Calculated properties

* TaMo₃ (Immm, no. 71): r²SCAN unscreened free-carrier plasma energy ħω_p 7.18 eV, minimum Drude plasma frequency over polarization directions 6.76 eV, lowest plasmon energy ħω_pl 11.00 eV, solar energy absorption of an opaque layer 34 %, daylight transmittance of a 10 nm film 15 %, width of the hyperbolic region 0.00 eV
* NiSiAsP₂ (Cm, no. 8): r²SCAN unscreened free-carrier plasma energy ħω_p 4.23 eV, minimum Drude plasma frequency over polarization directions 3.82 eV, lowest plasmon energy ħω_pl 19.66 eV, solar energy absorption of an opaque layer 54 %, daylight transmittance of a 10 nm film 27 %, width of the hyperbolic region 0.00 eV
* Ag2AuBi (Cmcm): r²SCAN unscreened free-carrier plasma energy ħω_p 5.51 eV, lowest plasmon energy ħω_pl 9.33 eV, Q_LSP (−ε′/ε″) at 633 nm 0.45, solar energy absorption of an opaque layer 31 %, daylight transmittance of a 10 nm film 19 %, width of the hyperbolic region 0.00 eV
* Ta₅W₄Ir (P4/mmm, no. 123): r²SCAN unscreened free-carrier plasma energy ħω_p 5.12 eV, minimum Drude plasma frequency over polarization directions 4.38 eV, Q_LSP (−ε′/ε″) at 633 nm 0.24, solar energy absorption of an opaque layer 35 %, daylight transmittance of a 10 nm film 22 %, width of the hyperbolic region 0.00 eV
* NbV2B (Cmcm): r²SCAN unscreened free-carrier plasma energy ħω_p 3.53 eV, minimum Drude plasma frequency over polarization directions 2.64 eV, lowest plasmon energy ħω_pl 21.43 eV, solar energy absorption of an opaque layer 42 %, daylight transmittance of a 10 nm film 18 %, width of the hyperbolic region 0.00 eV
* CaPd3Al5 (Cmcm): r²SCAN unscreened free-carrier plasma energy ħω_p 4.51 eV, minimum Drude plasma frequency over polarization directions 3.07 eV, lowest plasmon energy ħω_pl 14.81 eV, Q_LSP (−ε′/ε″) at 633 nm 0.98, solar energy absorption of an opaque layer 33 %, daylight transmittance of a 10 nm film 41 %
* Y₂Pt₂Zn (Immm, no. 71): r²SCAN unscreened free-carrier plasma energy ħω_p 4.23 eV, minimum Drude plasma frequency over polarization directions 2.61 eV, lowest plasmon energy ħω_pl 12.71 eV, Q_LSP (−ε′/ε″) at 633 nm 0.33, solar energy absorption of an opaque layer 41 %, daylight transmittance of a 10 nm film 35 %
* PdCu5Zn4 (C2/m): r²SCAN unscreened free-carrier plasma energy ħω_p 7.87 eV, minimum Drude plasma frequency over polarization directions 7.40 eV, lowest plasmon energy ħω_pl 10.96 eV, Q_LSP (−ε′/ε″) at 633 nm 2.2, solar energy absorption of an opaque layer 20 %, daylight transmittance of a 10 nm film 43 %